Relaxed structures from a DFT study of interstitial O near the interface of SiO2 on the polar faces of GaN

They can include metastable forms and reference structures, such as a clean host or a free molecule. Learned potentials proposed many of the starting structures, and made any amorphous part.

A periodic cell (Ga79H6N75O74Si33, charge -1, net moment 1 μB), relaxed in r2SCAN:
267
Lattice="11.4786 0 0 -0.4415 11.4701 0 0.483 -0.349 25.1699" pbc="T T T"
N 2.281 8.901 0.439
N 8.44 7.257 0.519
N 4.568 11.175 0.607
N 9.361 4.233 0.716
N 6.229 4.932 0.748
N 3.201 5.786 0.734
N 0.095 6.531 0.732
N 5.395 8.066 0.701
N 1.878 0.523 0.837
N 10.694 9.62 0.832
N 7.698 10.406 0.845
N 10.295 1.238 0.915
N 7.18 1.976 0.901
N 0.993 3.521 0.859
N 4.096 2.772 0.968
Ga 4.053 9.404 1.223
Ga 7.994 5.484 1.28
Ga 1.859 7.116 1.277
Ga 10.237 7.79 1.268
Ga 7.181 8.6 1.339
Ga 1.016 10.149 1.321
Ga 6.736 0.165 1.393
Ga 3.701 0.937 1.37
Ga 2.748 4.046 1.449
Ga 11.104 4.79 1.378
Ga 4.981 6.254 1.382
Ga 0.547 1.754 1.507
Ga 8.959 2.481 1.452
Ga 5.864 3.239 1.533
Ga 9.433 10.939 1.502
N 4.081 9.367 3.226
N 3.666 0.94 3.343
N 11.136 4.77 3.335
N 8.048 5.542 3.27
N 4.978 6.303 3.323
N 1.887 7.096 3.258
N 10.24 7.826 3.256
N 7.181 8.585 3.29
N 1.011 10.123 3.285
N 6.742 0.17 3.353
N 0.572 1.725 3.428
N 8.941 2.483 3.402
N 5.86 3.238 3.446
N 2.757 4.025 3.38
N 9.406 10.894 3.425
Ga 0.11 6.571 3.919
Ga 5.404 8.097 3.936
Ga 2.337 8.865 3.942
Ga 1.901 0.426 3.984
Ga 10.279 1.217 4.043
Ga 7.182 1.948 4.031
Ga 4.077 2.728 4.018
Ga 0.991 3.521 4.016
Ga 9.364 4.285 3.984
Ga 6.305 5.044 4.001
Ga 3.206 5.82 3.962
Ga 8.497 7.307 3.954
Ga 10.732 9.591 3.962
Ga 7.626 10.364 3.989
Ga 4.535 11.127 3.975
N 1.893 0.425 5.935
N 1 3.504 5.947
N 9.369 4.279 5.932
N 6.302 5.041 5.947
N 3.229 5.808 5.905
N 0.128 6.566 5.887
N 8.504 7.314 5.913
N 5.425 8.091 5.905
N 2.347 8.87 5.901
N 10.745 9.603 5.914
N 7.637 10.366 5.942
N 4.545 11.134 5.934
N 10.287 1.206 5.987
N 7.176 1.958 5.965
N 4.08 2.736 5.962
Ga 11.145 4.776 6.548
Ga 1.908 7.08 6.528
Ga 6.756 0.17 6.594
Ga 3.652 0.938 6.576
Ga 0.593 1.714 6.596
Ga 8.941 2.487 6.579
Ga 5.858 3.254 6.589
Ga 2.76 4.039 6.574
Ga 8.055 5.545 6.617
Ga 4.983 6.313 6.598
Ga 10.271 7.833 6.554
Ga 7.189 8.588 6.589
Ga 4.112 9.352 6.587
Ga 1.016 10.121 6.596
Ga 9.416 10.865 6.578
N 6.773 0.173 8.543
N 3.652 0.944 8.52
N 8.933 2.475 8.509
N 5.85 3.257 8.533
N 2.747 4.054 8.508
N 11.145 4.759 8.484
N 1.939 7.081 8.455
N 10.271 7.835 8.499
N 7.21 8.59 8.547
N 4.135 9.35 8.548
N 9.445 10.856 8.526
N 0.618 1.71 8.553
N 8.047 5.533 8.576
N 4.996 6.307 8.558
N 1.026 10.126 8.567
Ga 0.166 6.562 9.029
Ga 10.286 1.207 9.088
Ga 4.056 2.764 9.122
Ga 4.551 11.165 9.146
Ga 1.927 0.427 9.245
Ga 7.166 1.977 9.185
Ga 1.005 3.525 9.183
Ga 9.388 4.244 9.171
Ga 3.224 5.808 9.226
Ga 8.524 7.313 9.216
Ga 5.469 8.066 9.227
Ga 2.352 8.833 9.172
Ga 10.755 9.576 9.236
Ga 7.682 10.375 9.201
Ga 6.274 5.015 9.269
N 0.236 6.56 10.891
N 10.299 1.217 10.987
N 3.983 2.783 11.004
N 7.127 1.983 11.129
N 9.387 4.212 11.109
N 2.398 8.849 11.114
N 7.753 10.398 11.135
N 4.539 11.187 11.099
N 0.963 3.525 11.166
N 3.234 5.815 11.153
N 8.53 7.287 11.183
N 5.504 8.087 11.224
N 10.802 9.506 11.242
N 1.949 0.44 11.311
N 6.24 4.985 11.262
Ga 4.161 9.384 11.528
Ga 0.542 1.708 11.611
Ga 11.141 4.876 11.643
Ga 8.933 2.424 11.739
Ga 10.361 7.625 11.696
Ga 6.798 0.18 11.752
Ga 3.776 1.069 11.807
Ga 5.707 3.162 11.805
Ga 8.04 5.47 11.787
Ga 1.903 7.056 11.822
Ga 9.542 10.911 11.756
Ga 2.758 4.052 11.928
Ga 7.286 8.635 11.898
Ga 1.087 10.066 11.933
Ga 4.943 6.296 11.99
O 10.652 6.04 13.093
O 4.943 1.92 13.228
H 4.048 4.284 13.181
O 10.733 0.059 13.347
H 1.667 7.005 13.324
O 6.053 11.012 13.393
O 8.798 1.856 13.454
O 2.215 3.679 13.644
O 8.203 5.302 13.569
O 7.512 8.85 13.696
O 1.429 9.764 13.672
O 4.957 6.574 13.789
Si 9.659 0.805 14.339
Si 9.624 5.541 14.272
Si 6.98 10.198 14.435
Si 5.027 2.312 14.847
O 6.134 3.535 14.845
O 3.206 8.137 14.914
O 8.246 11.108 14.925
O 10.114 4.181 14.964
Si 2.346 9.502 14.955
O 3.439 10.712 15.007
O 2.926 5.524 15.122
Si 3.993 6.724 15.092
O 9.655 6.772 15.327
O 10.429 1.596 15.515
O 3.648 2.792 15.474
Si 2.462 3.956 15.467
O 5.577 1.07 15.732
O 0.935 3.309 15.662
O 5.954 9.995 15.685
Si 10.862 3.109 15.935
O 7.396 5.765 16.03
Si 4.707 10.991 15.985
Si 6.787 4.244 16.154
O 1.465 9.5 16.298
O 4.831 6.793 16.52
Si 8.518 6.881 16.458
O 7.887 3.219 16.735
O 8.151 8.456 16.658
O 10.433 9.853 16.864
O 2.536 4.272 17.152
O 5.612 4.396 17.257
O 10.331 3.293 17.486
Si 0.431 9.561 17.505
Si 8.955 9.603 17.49
O 4.23 10.716 17.503
O 8.01 10.899 17.71
Si 5.238 5.879 17.817
O 9.088 6.426 17.902
Si 8.81 3.138 18.068
O 0.456 8.152 18.324
O 0.866 10.776 18.507
Si 2.661 4.802 18.623
O 6.561 6.347 18.701
O 3.991 5.746 18.822
O 8.552 1.754 18.857
Si 4.845 -0.264 19.03
Si 7.959 0.263 19.023
O 9.319 9.142 19.01
O 8.343 4.301 19.115
O 1.396 5.736 19.084
Si 8.096 5.907 19.078
O 6.371 0.23 19.204
O 3.926 1.045 19.258
O 2.816 3.541 19.636
Si 0.954 7.211 19.551
Si 1.157 -0.189 20.045
O 3.995 9.957 20.01
Si 3.077 2.068 20.186
O 2.235 7.938 20.23
O 1.615 1.338 20.316
Si 9.4 10.054 20.353
O 8.106 11.016 20.366
O 8.559 6.567 20.48
O 10.651 11.067 20.46
O 11.208 7.038 20.639
Si 2.818 9.284 20.911
O 1.617 10.361 21.016
Si 9.754 7.31 21.285
O 9.489 8.901 21.469
O 3.937 2.26 21.561
O 5.267 0.078 22.328
O 3.205 8.882 22.448
Si 4.781 1.553 22.738
O 9.644 6.754 22.837
O 5.697 9.015 23.431
O 6.029 2.283 23.495
O 4.883 4.493 23.532
O 1.058 7.716 23.549
O 9.744 2.265 23.636
O 8.342 4.451 23.646
O 11.052 4.614 23.561
O 2.301 5.112 23.575
O 1.083 1.229 23.733
O 6.956 6.609 23.662
O 7.757 -0.207 23.8
O 4.272 6.945 23.819
Si 2.264 8.74 23.774
O 8.305 8.675 23.824
O 1.685 10.267 23.849
O 9.883 10.692 23.823
Ga 5.561 10.767 23.767
O 3.648 1.169 23.908
Ga 0.727 5.952 23.935
Si 8.514 7.088 23.944
Ga 6.579 4.033 23.957
Ga 10.826 0.93 24.11
Si 9.77 3.805 24.06
Si 3.754 5.428 24.108
Si 5.722 7.609 24.099
Si 2.303 0.349 24.244
Si 8.416 10.209 24.241
H 7.645 1.594 25.044
H 1.483 3.123 25.005
H 11.118 9.381 24.984
H 4.64 2.437 25.121

A periodic cell (Ga79H6N75O74Si33), relaxed in r2SCAN:
267
Lattice="11.4786 0 0 -0.4415 11.4701 0 0.483 -0.349 25.1699" pbc="T T T"
N 2.286 8.867 0.441
N 8.447 7.221 0.508
N 4.581 11.123 0.607
N 9.367 4.195 0.696
N 6.236 4.892 0.739
N 3.209 5.747 0.712
N 0.104 6.494 0.712
N 5.398 8.022 0.688
N 0.997 3.481 0.847
N 10.697 9.577 0.826
N 7.71 10.362 0.835
N 1.876 0.476 0.851
N 10.301 1.199 0.905
N 7.185 1.935 0.894
N 4.098 2.734 0.962
Ga 4.06 9.358 1.223
Ga 8.001 5.446 1.262
Ga 1.866 7.074 1.264
Ga 10.242 7.748 1.254
Ga 7.185 8.56 1.328
Ga 1.013 10.106 1.327
Ga 6.749 0.122 1.384
Ga 3.706 0.895 1.352
Ga 8.964 2.444 1.434
Ga 2.751 4.008 1.433
Ga 11.11 4.752 1.359
Ga 4.985 6.212 1.369
Ga 0.55 1.717 1.503
Ga 5.868 3.197 1.521
Ga 9.441 10.9 1.493
N 1.888 7.055 3.247
N 10.242 7.784 3.243
N 4.08 9.324 3.22
N 6.742 0.126 3.343
N 3.668 0.897 3.331
N 11.137 4.732 3.316
N 8.049 5.504 3.252
N 4.975 6.263 3.31
N 7.179 8.544 3.278
N 1.011 10.079 3.284
N 0.573 1.685 3.421
N 8.942 2.445 3.386
N 5.858 3.198 3.434
N 2.756 3.985 3.366
N 9.407 10.852 3.416
Ga 3.205 5.778 3.947
Ga 0.11 6.53 3.904
Ga 8.498 7.268 3.935
Ga 5.403 8.055 3.922
Ga 2.337 8.822 3.932
Ga 10.732 9.547 3.948
Ga 1.902 0.384 3.968
Ga 10.278 1.176 4.025
Ga 7.181 1.906 4.006
Ga 4.073 2.687 4
Ga 0.99 3.482 3.997
Ga 9.366 4.248 3.959
Ga 6.306 5.004 3.976
Ga 7.626 10.321 3.971
Ga 4.534 11.086 3.96
N 1.888 0.38 5.92
N 7.169 1.915 5.941
N 4.07 2.694 5.949
N 0.992 3.462 5.927
N 9.367 4.246 5.909
N 6.298 5.003 5.922
N 3.221 5.765 5.894
N 0.123 6.524 5.877
N 8.502 7.279 5.897
N 5.419 8.05 5.893
N 2.343 8.829 5.894
N 10.744 9.557 5.901
N 7.631 10.323 5.926
N 4.538 11.089 5.924
N 10.282 1.163 5.97
Ga 8.935 2.452 6.533
Ga 5.852 3.216 6.549
Ga 11.144 4.733 6.529
Ga 1.902 7.04 6.51
Ga 10.267 7.792 6.539
Ga 9.412 10.817 6.546
Ga 6.75 0.128 6.564
Ga 3.644 0.894 6.556
Ga 0.591 1.672 6.568
Ga 2.745 3.995 6.558
Ga 8.049 5.51 6.584
Ga 4.978 6.271 6.57
Ga 7.182 8.545 6.568
Ga 4.105 9.309 6.573
Ga 1.011 10.08 6.582
N 1.93 7.044 8.44
N 6.762 0.13 8.52
N 3.637 0.897 8.507
N 0.609 1.661 8.525
N 8.922 2.448 8.46
N 5.841 3.221 8.495
N 2.717 4.006 8.499
N 11.144 4.711 8.471
N 8.033 5.505 8.544
N 4.987 6.265 8.534
N 10.266 7.795 8.495
N 7.195 8.549 8.533
N 4.122 9.305 8.547
N 9.439 10.8 8.496
N 1.017 10.085 8.562
Ga 10.269 1.165 9.011
Ga 0.161 6.515 9.005
Ga 7.162 1.942 9.12
Ga 4.048 2.722 9.064
Ga 9.375 4.219 9.118
Ga 4.539 11.122 9.117
Ga 1.907 0.388 9.243
Ga 0.975 3.452 9.189
Ga 6.268 4.975 9.228
Ga 3.214 5.766 9.182
Ga 8.514 7.276 9.194
Ga 5.457 8.019 9.205
Ga 2.333 8.791 9.164
Ga 10.753 9.537 9.223
Ga 7.676 10.334 9.159
N 10.235 1.174 10.886
N 3.99 2.754 10.95
N 0.231 6.516 10.87
N 7.128 1.948 11.069
N 9.363 4.208 11.052
N 3.231 5.757 11.108
N 2.376 8.796 11.12
N 7.746 10.359 11.105
N 4.527 11.142 11.089
N 0.901 3.422 11.21
N 6.23 4.94 11.232
N 8.519 7.26 11.168
N 5.487 8.038 11.227
N 1.933 0.393 11.307
N 10.805 9.482 11.283
Ga 4.138 9.333 11.498
Ga 8.927 2.419 11.635
Ga 11.108 4.837 11.604
Ga 6.794 0.149 11.665
Ga 3.752 1.041 11.739
Ga 0.433 1.565 11.719
Ga 5.727 3.112 11.722
Ga 10.355 7.587 11.68
Ga 9.542 10.902 11.681
Ga 2.719 3.99 11.797
Ga 8.024 5.441 11.763
Ga 1.899 6.989 11.798
Ga 4.934 6.242 11.946
Ga 7.279 8.604 11.866
Ga 1.113 10.026 11.988
O 10.636 6.036 13.06
O 10.992 0.367 13.176
O 4.902 2.041 13.207
H 2.719 3.921 13.321
H 1.669 6.918 13.305
O 8.979 2.073 13.409
O 6.124 11.246 13.388
O 8.189 5.302 13.553
O 7.425 8.923 13.655
O 1.537 9.774 13.748
O 4.899 6.218 13.775
Si 9.836 0.978 14.218
Si 9.599 5.599 14.249
Si 7.065 10.353 14.332
O 8.462 11.175 14.606
O 3.39 8.079 14.711
Si 4.993 2.424 14.809
O 6.108 3.62 14.868
O 10.135 4.302 15.028
Si 2.534 9.436 14.963
Si 4.029 6.629 15.073
O 3.595 10.664 15.065
O 9.604 6.879 15.246
O 3.543 2.925 15.326
O 2.849 5.51 15.312
O 10.588 1.715 15.44
O 0.998 3.527 15.667
O 6.154 10.232 15.673
O 5.487 1.216 15.755
Si 10.91 3.224 15.942
Si 2.517 4.037 15.911
O 7.423 5.795 16.046
Si 4.83 11.098 16.025
Si 6.824 4.272 16.17
Si 8.531 6.949 16.438
O 1.877 9.26 16.432
O 4.841 6.757 16.514
O 10.884 9.557 16.507
O 7.93 3.232 16.719
O 8.101 8.505 16.655
O 9.915 10.606 16.816
O 5.661 4.409 17.3
O 10.383 3.313 17.492
O 2.649 4.109 17.498
Si 0.722 9.472 17.519
Si 8.691 9.743 17.516
O 4.46 10.833 17.575
Si 5.312 5.906 17.841
O 9.153 6.482 17.858
O 7.608 10.886 17.853
Si 8.851 3.156 18.061
O 0.586 8.147 18.435
O 0.959 10.779 18.456
O 6.64 6.407 18.678
O 8.603 1.774 18.858
Si 2.784 4.841 18.91
O 4.1 5.795 18.901
O 9.318 9.236 18.925
Si 8.179 5.952 19.046
Si 4.887 -0.143 19.113
O 8.394 4.343 19.078
Si 7.888 0.357 19.172
O 3.88 1.119 19.234
O 1.497 5.76 19.231
O 6.329 0.478 19.502
Si 1.057 7.24 19.689
Si 1.2 -0.169 20
O 2.909 3.632 19.951
O 4.025 10.04 20.035
O 1.605 1.374 20.285
Si 3.085 2.073 20.281
O 2.347 7.964 20.34
Si 9.432 10.086 20.313
O 8.647 6.592 20.445
O 8.149 11.062 20.423
O 10.693 11.081 20.378
O 11.29 7.053 20.725
Si 2.883 9.356 20.974
O 1.648 10.402 21.003
Si 9.808 7.327 21.304
O 9.541 8.92 21.411
O 3.943 2.145 21.644
O 5.33 0.015 22.346
O 3.252 8.98 22.517
Si 4.82 1.461 22.799
O 9.663 6.747 22.833
O 5.747 8.957 23.404
O 4.908 4.468 23.501
O 11.056 4.588 23.537
O 1.118 7.656 23.508
O 6.035 2.233 23.554
O 9.767 2.23 23.612
O 8.352 4.408 23.622
O 2.318 5.05 23.551
O 1.111 1.21 23.734
O 6.974 6.567 23.655
O 7.776 -0.239 23.805
O 4.274 6.911 23.794
O 8.334 8.648 23.799
Si 2.27 8.721 23.799
Ga 5.591 10.692 23.79
O 9.905 10.662 23.811
O 3.685 1.038 23.949
Ga 0.752 5.904 23.92
Si 8.525 7.063 23.939
O 1.599 10.212 23.878
Si 9.782 3.769 24.04
Ga 6.593 3.999 23.957
Ga 10.848 0.9 24.1
Si 3.768 5.386 24.084
Si 5.731 7.559 24.086
Si 8.44 10.178 24.233
Si 2.295 0.289 24.261
H 7.642 1.551 25.037
H 1.488 3.074 24.993
H 11.128 9.349 24.979
H 4.657 2.406 25.116

A periodic cell (Ga79H6N75O74Si33), relaxed in r2SCAN:
267
Lattice="11.4786 0 0 -0.4415 11.4701 0 0.483 -0.349 25.1699" pbc="T T T"
N 2.286 8.867 0.421
N 8.442 7.218 0.511
N 4.59 11.118 0.603
N 9.369 4.194 0.696
N 6.239 4.892 0.75
N 3.208 5.745 0.712
N 0.104 6.492 0.707
N 5.393 8.02 0.683
N 1.879 0.467 0.844
N 0.998 3.479 0.845
N 10.698 9.573 0.821
N 7.715 10.358 0.837
N 10.305 1.197 0.901
N 7.188 1.934 0.898
N 4.096 2.735 0.967
Ga 10.24 7.747 1.249
Ga 4.056 9.357 1.214
Ga 3.71 0.891 1.341
Ga 8.004 5.443 1.267
Ga 1.866 7.077 1.253
Ga 7.181 8.559 1.327
Ga 1.016 10.099 1.317
Ga 6.753 0.121 1.381
Ga 8.968 2.442 1.432
Ga 2.749 4.008 1.435
Ga 11.111 4.751 1.355
Ga 4.983 6.211 1.37
Ga 0.554 1.713 1.495
Ga 5.869 3.193 1.525
Ga 9.445 10.899 1.491
N 1.885 7.057 3.239
N 10.237 7.785 3.237
N 4.077 9.326 3.214
N 6.741 0.129 3.341
N 3.667 0.9 3.324
N 11.134 4.733 3.313
N 8.046 5.505 3.254
N 4.973 6.265 3.31
N 7.175 8.546 3.277
N 1.008 10.08 3.276
N 0.572 1.687 3.415
N 8.94 2.447 3.384
N 5.856 3.2 3.437
N 2.753 3.988 3.366
N 9.405 10.855 3.413
Ga 3.201 5.781 3.942
Ga 0.107 6.532 3.896
Ga 8.494 7.27 3.932
Ga 5.399 8.058 3.918
Ga 2.335 8.825 3.924
Ga 10.729 9.549 3.941
Ga 1.901 0.387 3.959
Ga 10.276 1.18 4.019
Ga 7.179 1.909 4.005
Ga 4.071 2.689 3.997
Ga 0.986 3.485 3.992
Ga 9.363 4.25 3.959
Ga 6.302 5.006 3.977
Ga 7.623 10.325 3.967
Ga 4.532 11.089 3.952
N 1.884 0.389 5.912
N 7.162 1.923 5.942
N 4.065 2.701 5.948
N 0.985 3.47 5.923
N 9.359 4.252 5.91
N 6.292 5.01 5.924
N 3.217 5.769 5.888
N 0.115 6.528 5.869
N 8.493 7.283 5.895
N 5.414 8.056 5.889
N 2.339 8.835 5.885
N 10.736 9.563 5.893
N 7.623 10.33 5.922
N 4.535 11.097 5.916
N 10.274 1.171 5.965
Ga 3.641 0.9 6.549
Ga 8.927 2.459 6.533
Ga 11.136 4.739 6.526
Ga 1.894 7.043 6.496
Ga 10.259 7.796 6.529
Ga 9.403 10.826 6.538
Ga 6.743 0.136 6.564
Ga 0.583 1.68 6.558
Ga 5.846 3.224 6.553
Ga 2.739 4.001 6.552
Ga 8.041 5.515 6.587
Ga 4.971 6.278 6.567
Ga 7.176 8.553 6.563
Ga 4.101 9.319 6.563
Ga 1.004 10.088 6.565
N 1.918 7.046 8.422
N 6.754 0.144 8.521
N 3.635 0.907 8.5
N 0.595 1.674 8.514
N 8.909 2.458 8.46
N 5.833 3.234 8.501
N 2.708 4.014 8.494
N 11.13 4.719 8.47
N 4.977 6.277 8.532
N 10.253 7.801 8.483
N 7.188 8.561 8.528
N 4.119 9.321 8.535
N 1.006 10.097 8.541
N 9.425 10.815 8.487
N 8.019 5.512 8.553
Ga 10.258 1.178 9.007
Ga 0.15 6.524 8.994
Ga 7.153 1.954 9.13
Ga 4.04 2.732 9.064
Ga 9.361 4.225 9.124
Ga 2.327 8.797 9.123
Ga 4.535 11.136 9.121
Ga 1.898 0.404 9.214
Ga 0.966 3.463 9.182
Ga 6.25 4.99 9.24
Ga 3.202 5.776 9.175
Ga 8.502 7.287 9.19
Ga 5.45 8.033 9.196
Ga 10.737 9.546 9.194
Ga 7.664 10.345 9.158
N 10.222 1.19 10.884
N 3.979 2.764 10.95
N 0.215 6.526 10.86
N 7.114 1.965 11.08
N 9.345 4.212 11.062
N 3.212 5.771 11.1
N 2.366 8.8 11.065
N 7.733 10.373 11.105
N 4.526 11.157 11.107
N 0.892 3.434 11.207
N 8.502 7.273 11.168
N 5.477 8.062 11.213
N 10.782 9.491 11.239
N 1.92 0.418 11.26
N 6.198 4.966 11.26
Ga 4.116 9.347 11.473
Ga 11.096 4.845 11.598
Ga 6.792 0.165 11.693
Ga 3.736 1.051 11.737
Ga 0.424 1.577 11.702
Ga 8.913 2.422 11.659
Ga 5.708 3.125 11.734
Ga 10.34 7.598 11.662
Ga 9.531 10.914 11.666
Ga 2.708 4.004 11.793
Ga 8.006 5.455 11.764
Ga 1.883 7.01 11.779
Ga 7.264 8.623 11.871
Ga 1.093 10.046 11.874
Ga 4.896 6.289 11.955
O 10.626 6.034 13.051
O 10.989 0.354 13.169
O 4.864 2.048 13.22
H 2.731 3.942 13.318
H 1.672 6.979 13.29
O 6.668 -0.142 13.438
O 8.954 2.006 13.424
O 8.169 5.316 13.555
O 1.545 9.827 13.602
O 7.415 8.941 13.662
O 4.74 6.512 13.769
Si 9.845 0.941 14.237
Si 9.594 5.58 14.237
Si 7.103 10.365 14.38
O 8.536 11.117 14.707
Si 4.951 2.43 14.825
O 6.042 3.656 14.865
Si 2.406 9.576 14.919
O 3.643 10.636 14.912
O 10.108 4.247 14.968
O 3.04 8.098 15.033
Si 3.891 6.723 15.131
O 2.835 5.485 15.302
O 9.63 6.834 15.261
O 3.505 2.913 15.37
O 10.586 1.68 15.467
O 0.964 3.514 15.641
O 6.164 10.256 15.707
O 5.444 1.211 15.761
Si 10.881 3.211 15.931
Si 2.472 4.037 15.922
O 7.372 5.862 16.023
Si 4.794 11.079 15.974
Si 6.767 4.337 16.153
O 1.509 9.879 16.219
Si 8.529 6.965 16.424
O 4.796 6.833 16.513
O 8.227 8.554 16.617
O 7.88 3.306 16.701
O 10.456 10.068 16.766
O 5.603 4.478 17.28
Si 9.019 9.709 17.448
Si 0.471 10.056 17.398
O 10.331 3.345 17.469
O 2.514 4.17 17.508
O 4.289 10.747 17.475
O 8.08 11.004 17.668
Si 5.265 5.977 17.828
O 9.108 6.492 17.857
Si 8.797 3.209 18.045
O 0.703 7.499 18.249
O 1.242 -0.154 18.373
O 0.674 8.927 18.586
O 6.594 6.458 18.674
O 8.53 1.834 18.839
Si 2.845 4.762 18.949
O 4.035 5.862 18.865
O 9.414 9.228 18.948
Si 8.022 0.31 19.014
Si 8.127 5.992 19.049
Si 4.487 11.131 19.041
O 8.342 4.382 19.079
O 6.441 0.185 19.204
O 3.988 0.929 19.378
O 1.543 5.456 19.605
O 3.289 3.505 19.806
Si 1.078 6.983 19.792
Si 1.229 -0.03 20.011
O 4.108 9.829 19.962
Si 3.25 2.005 20.332
Si 9.509 10.098 20.323
O 8.223 11.077 20.332
O 1.714 1.459 20.438
O 8.596 6.636 20.446
O 2.3 7.854 20.368
O 10.759 11.109 20.476
O 11.25 6.989 20.751
O 1.743 10.412 20.809
Si 2.883 9.272 20.891
Si 9.779 7.329 21.311
O 9.566 8.931 21.429
O 4.05 2.192 21.712
O 5.386 0.019 22.336
O 3.225 8.971 22.463
Si 4.883 1.447 22.845
O 9.637 6.737 22.834
O 5.728 8.941 23.39
O 4.912 4.445 23.518
O 11.057 4.587 23.534
O 1.112 7.649 23.495
O 6.077 2.215 23.632
O 9.777 2.225 23.613
O 8.356 4.405 23.626
O 2.318 5.036 23.551
O 1.128 1.212 23.738
O 6.965 6.554 23.661
O 7.79 -0.249 23.805
O 4.269 6.896 23.782
O 8.32 8.641 23.803
Si 2.266 8.718 23.762
O 1.598 10.212 23.846
Ga 5.61 10.671 23.788
O 9.918 10.653 23.817
Ga 0.754 5.899 23.914
Si 8.513 7.056 23.945
O 3.718 0.997 23.958
Si 9.786 3.765 24.039
Ga 6.603 4 23.977
Ga 10.861 0.895 24.095
Si 3.768 5.371 24.084
Si 5.722 7.547 24.083
Si 8.451 10.17 24.236
Si 2.308 0.28 24.255
H 7.633 1.556 25.042
H 1.492 3.075 24.991
H 11.127 9.348 24.975
H 4.664 2.418 25.123
